VMnRbO4 (space group P63) by r2SCAN+U => mean Rb Bader volume 27.4 Å^3, mean Mn Bader volume 12.7 Å^3, mean V Bader volume 7.7 Å^3, mean O Bader volume 18.7 Å^3
PbPdSi(P2O7)2 (space group P21/m) by r²SCAN => nearest-neighbour P–O distance 1.50 Å, nearest-neighbour Si–O distance 1.74 Å, nearest-neighbour Pd–O distance 2.00 Å, nearest-neighbour Pb–O distance 2.46 Å
AuIrSc2 (space group P4/mmm) by r²SCAN => reflectivity (450 nm) 31 %, reflectivity (550 nm) 40 %, reflectivity (633 nm) 52 %, reflectivity (650 nm) 54 %
Cs3Zr7BCl20 (space group R-3c) by r2SCAN+rVV10 => average net Bader charge per Cs atom 0.89 e, average net Bader charge per Zr atom 1.97 e, average net Bader charge per B atom -2.34 e, average net Bader charge per Cl atom -0.71 e